BaPdCuGa (space group R3m) by PET-OMat-S (machine-learned potential) => volume 24.0 Å³/atom
GaNiY (space group P6̄m2) by HSEsol => average DOS within approximately ±0.2 eV of the Fermi level 0.566 states/eV per atom, mean Fermi velocity ⟨v_F⟩ 5.942 10⁵ m/s
AuBiMg (space group C2/m), fixed AgMgBi cell by r2SCAN (remark: without LO-TO splitting) => maximum zone-center phonon frequency (no LO-TO splitting) 236 cm^-1
ordered AlP₀.₆As₀.₄ (space group I4̄m2) by r2SCAN (remark: doubtful) => conduction-band effective mass 0.37 m0
BrClILa (space group Pm), +3.38% shear, axes [100] and [010] by SevenNet-l3i5 (machine-learned potential) => frequency of the lowest Γ-point optical mode (negative values denote imaginary frequencies) 49.60 cm^-1
ordered Mg₀.₇₅Hg₀.₂₅Se₀.₅Te₀.₅ (space group P3m1) by AM05 => volume 30.4 Å³/atom
MgCaO2 (space group R-3m), -1.6% biaxial strain in the (0001) plane by PBEsol (remark: without LO-TO splitting) => maximum zone-center phonon frequency (no LO-TO splitting) 526 cm^-1
ordered Ba₀.₅Ca₀.₅PdAl₂ (space group Amm2) by PBEsol => bulk modulus 54 GPa